DFT results

Calculations on Mg<sub>2</sub>Hg<sub>4</sub>SSe<sub>5</sub> (space group P3m1) (-1% biaxial strain in the (0001) plane) with r2SCAN yield an energy relative to the unstrained cell of 1.500 meV/atom and a mean in-plane stress, positive in tension of -0.837 GPa.
Calculations on Cd3Zn5Se4Te4 (space group R3m) (-0.75% uniaxial strain along [0001]) with r2SCAN yield an energy relative to the unstrained cell of 0.431 meV/atom and a uniaxial stress, positive in tension of -0.589 GPa.